DFT results

C2H2KN9 (P21/c, no. 14) by r²SCAN+rVV10 => formation energy from the elements 0.00 eV per atom
Mn3LaGe2 (P63/mmc, no. 194) by r²SCAN => free-carrier plasma energy without interband screening 2.93 eV, smallest principal value of unscreened ħω_p 2.74 eV, energy of the lowest-lying plasmon 14.50 eV, α_s (opaque sample) 53 %, VLT (10 nm film) 31 %, spectral extent of optical hyperbolicity 0.00 eV